First-principles data

r2SCAN run on Sc2AsSe in P4/mmm finished: CIELAB lightness = 61, a* coordinate in CIELAB color space = -1, b* coordinate in CIELAB colour space = -2, CIELAB chroma C* = 3
r2SCAN run on Sc2MgCo2 in Immm finished: mean atoms-in-molecules (AIM) charge on Sc = 1.41 e, mean atoms-in-molecules (AIM) charge on Mg = 1.40 e, mean atoms-in-molecules (AIM) charge on Co = -2.11 e